DFT results

* Mg2SnSiAs4 (I-4), +2% biaxial strain in the (100) plane: HSE06 atomic volume 26 Å3/atom
* Sr4Te3S (Pm-3m): SCAN atomic volume 35 Å3/atom
* Na2LiFeH6 (Fm-3m): PET-OMat-S (machine-learned potential) atomic volume 9 Å3/atom
* Hf2TiSiO8 (P2/m), 3 GPa: MS-B86bl atomic volume 11 Å3/atom
* CsAlSe2 (C2/c): SOGGA atomic volume 33 Å3/atom
* Ga3Al3N4P2 (P3m1), -3% strain applied along the [11-20] axis: r²SCAN atomic volume 13 Å3/atom
* Li2CdGeS3Te (Cm): GGA-PBEsol atomic volume 23 Å3/atom
* YRu3AlSn (P6_3/mmc): MACE-MPA-0 (machine-learned potential) atomic volume 18 Å3/atom
* CdRuGa (Cmcm): r²SCAN (remark: doubtful) atomic volume 17 Å3/atom
* Hf2FeNi9 (P4/mmm): MACE-MPA-0 (machine-learned potential) atomic volume 12 Å3/atom
* W2Ir3Co3 (P-6m2), -0.75% biaxial strain in the (11-20) plane: GGA-PBEsol atomic volume 13 Å3/atom
* SbInPAs (R3m), at 2 GPa: r²SCAN+rVV10 atomic volume 28 Å3/atom